Calculated properties

a-Al₂O₃ slab with 7.2 surface OH per nm², MoO2Cl2 adsorbed on a full inhibitor layer of butyltrihydroxysilane (bound by Si(nBu)(OH)3 + OH* → SiC4H11O3* + H2O; 3.6 per nm²), less one molecule per cell,, 1.11 nm² cell
functional: transition-state theory on optB88-vdW//r2SCAN+rVV10
remark: not checked against measurements; one patch of a glass that a learned potential made; the reference layer relaxed to a lower form; the slab has a lower form; with estimated vibrations
Arrhenius activation energy of molecular desorption at 400 °C: 0.94 eV
log10(k_des/s⁻¹) for molecular desorption at 250 °C: 8.2
log10(k_des/s⁻¹) for molecular desorption at 400 °C: 10.3
log10(k_des/s⁻¹) for molecular desorption at 550 °C: 11.5

bare W(110), HfCl4 adsorbed on a full inhibitor layer of 2,2,6,6-tetramethyl-3,5-heptanedione (enol) (bound by Hthd → C11H19O2* + ½ H2; 1.3 per nm²), less one molecule per cell,, 1.48 nm² cell
functional: transition-state theory on r2SCAN+rVV10
remark: not checked against measurements; with estimated vibrations
Arrhenius activation energy of molecular desorption at 250 °C: 3.22 eV
log₁₀ of the Arrhenius prefactor for desorption of the intact molecule, in s⁻¹, at 250 °C: 18.3
log10(k_des/s⁻¹) for molecular desorption at 150 °C: -20.0
log10(k_des/s⁻¹) for molecular desorption at 250 °C: -12.7
log10(k_des/s⁻¹) for molecular desorption at 350 °C: -7.7

a-Ta₂O₅ slab with 4.7 surface OH per nm², MoCl5 adsorbed on a full inhibitor layer of acetic acid (bound by AcOH + OH* → C2H3O2* + H2O; 3.9 per nm²), 1.27 nm² cell
functional: transition-state theory on HSE06-D3(BJ)//r2SCAN+rVV10
remark: not checked against measurements; one patch of a glass that a learned potential made; the slab has a lower form; with estimated vibrations
Arrhenius activation energy of molecular desorption at 400 °C: 1.39 eV
log10(k_des/s⁻¹) for molecular desorption at 250 °C: 3.5
log10(k_des/s⁻¹) for molecular desorption at 400 °C: 6.5
log10(k_des/s⁻¹) for molecular desorption at 550 °C: 8.4

bare Mo(110), acetylacetone (enol) adsorbed, 1.12 nm² cell
functional: transition-state theory on r2SCAN+rVV10
Arrhenius activation energy of molecular desorption at 250 °C: 2.95 eV
log₁₀ of the Arrhenius prefactor for desorption of the intact molecule, in s⁻¹, at 250 °C: 20.3
log10(k_des/s⁻¹) for molecular desorption at 150 °C: -14.8
log10(k_des/s⁻¹) for molecular desorption at 250 °C: -8.1
log10(k_des/s⁻¹) for molecular desorption at 350 °C: -3.6
log10(k_des/s⁻¹) for molecular desorption at 450 °C: -0.3

amorphous SiO2 with 4.1 OH per nm², H2O adsorbed on a full inhibitor layer of ethanol (bound by EtOH + OH* → C2H5O* + H2O; 3.4 per nm²), 1.45 nm² cell
functional: transition-state theory on HSE06-D3(BJ)//r2SCAN+rVV10
remark: r2SCAN+rVV10 missed its lab check on layers' densities and losses; one patch of a glass that a learned potential made; the slab has a lower form
Arrhenius activation energy of molecular desorption at 250 °C: 0.42 eV
log10(k_des/s⁻¹) for molecular desorption at 150 °C: 11.4
log10(k_des/s⁻¹) for molecular desorption at 250 °C: 12.4
log10(k_des/s⁻¹) for molecular desorption at 350 °C: 13.1

pristine Ru(0001), tricarbonyl(trimethylenemethane)ruthenium adsorbed, 1.01 nm² cell
functional: transition-state theory on optB88-vdW//r2SCAN+rVV10
remark: not checked against measurements; the adsorbed molecule has a nearly broken bond
Arrhenius activation energy of molecular desorption at 250 °C: 3.32 eV
log10(k_des/s⁻¹) for molecular desorption at 150 °C: -20.7
log10(k_des/s⁻¹) for molecular desorption at 250 °C: -13.1
log10(k_des/s⁻¹) for molecular desorption at 350 °C: -8.0
log10(k_des/s⁻¹) for molecular desorption at 450 °C: -4.3

amorphous Si3N4 with 4.3 NH2 and 4.3 NH per nm², bis(acetylacetonato)dioxomolybdenum adsorbed, 2.33 nm² cell
functional: transition-state theory on rev-vdW-DF2//r2SCAN+rVV10
remark: not checked against measurements; one patch of a glass that a learned potential made; the slab has a lower form
Arrhenius activation energy of molecular desorption at 250 °C: 0.91 eV
log10(k_des/s⁻¹) for molecular desorption at 150 °C: 8.6
log10(k_des/s⁻¹) for molecular desorption at 250 °C: 10.7
log10(k_des/s⁻¹) for molecular desorption at 350 °C: 12.1
log10(k_des/s⁻¹) for molecular desorption at 450 °C: 13.1

a-HfO₂ slab with 6.7 surface OH per nm², MoO2Cl2 adsorbed on a full inhibitor layer of trimethoxy(propyl)silane (bound by Si(nPr)(OMe)3 + H* → SiC5H13O2* + CH4O; 2.5 per nm²), less one molecule per cell,, 1.19 nm² cell
functional: transition-state theory on HSE06-D3(BJ)//r2SCAN+rVV10
remark: not checked against measurements; one patch of a glass that a learned potential made; with estimated vibrations
Arrhenius activation energy of molecular desorption at 400 °C: 1.64 eV
log10(k_des/s⁻¹) for molecular desorption at 250 °C: 1.3
log10(k_des/s⁻¹) for molecular desorption at 400 °C: 4.9
log10(k_des/s⁻¹) for molecular desorption at 550 °C: 7.1